At the r2SCAN level, a neutral La vacancy in La2Au (Pnma) (La-rich) shows a formation enthalpy of 1.4 eV.
According to r2SCAN+U, a neutral O vacancy in MgMnB2O5 (P-1) (O-rich) has a formation enthalpy of 6.0 eV.
According to r2SCAN, a neutral In vacancy defect (Vac$_\text{In}$) in Li$_2$AgIn (F-43m, No. 216) (In-rich growth conditions) has a formation enthalpy of 1.4 eV.
At the r2SCAN+rVV10 level, a neutral Ge vacancy defect (Vac$_\text{Ge}$) in Sc$_2$GeTe$_4$ (R-3m, No. 166) (Ge-rich growth conditions) shows a formation enthalpy of -0.7 eV.
At the r2SCAN level, a neutral N vacancy defect (Vac$_\text{N}$) in Na$_2$ZrN$_2$ (P-3m1, No. 164) (N-rich growth conditions) shows a formation enthalpy of -0.9 eV.
According to r2SCAN+rVV10, a neutral Ag vacancy defect (Vac$_\text{Ag}$) in Ag$_6$SnF$_{12}$ (R-3, No. 148) (Ag-rich growth conditions) has a formation enthalpy of 1.2 eV.
At the r2SCAN level, a neutral Cr vacancy defect (Vac$_\text{Cr}$) in CrRh$_3$ (Pm-3m, No. 221) (Cr-rich growth conditions) shows a formation enthalpy of 2.4 eV.
At the r2SCAN level, a neutral La vacancy defect (Vac$_\text{La}$) in La$_3$YO$_6$ (Ia-3, No. 206) (La-rich growth conditions) shows a formation enthalpy of 12.6 eV.